Simulation summary

CaAl2HfO6 in R32 | r2SCAN+rVV10 | electron band mass: 0.82 m_0
ordered Sn0.5Si0.5C in #156, under uniaxial strain of +3% in the [1-100] direction | LDA | electron band mass: 0.38 m_0
AsAlO3 in R3m | PBEsol+D3(BJ) | electron band mass: 0.66 m_0
double perovskite MgLa2TiO6, external pressure of 3 GPa | vdW-DF2 | electron band mass: 2.27 m_0
CdSnO3 in R32 | r2SCAN | electron band mass: 0.17 m_0
demicheleite-(Cl) (bismuth sulfochloride), under uniaxial strain of -3% in the [010] direction | LDA | electron band mass: 0.86 m_0
Y2Sc3Al2InN8 in Pmm2, +5.4% shear strain between [100] and [010] | PBEsol | electron band mass: 0.32 m_0
ordered MoS1.5Se0.5 in #164, biaxially strained by +1% in the (0001) plane | PBE+D3(BJ) | electron band mass: 0.73 m_0
Ge4S2SeTe in Pm, +3% biaxial strain in the (001) plane, other dimensions held | LDA | electron band mass: 0.23 m_0
Al1 O7 Si2 Y1 in #5 | PBE | electron band mass: 0.51 m_0
Al1 Co1 O3 in #148, external pressure of 6 GPa | MS2 | electron band mass: 1.90 m_0
SnSiO4 in F-43m | WC | electron band mass: 0.45 m_0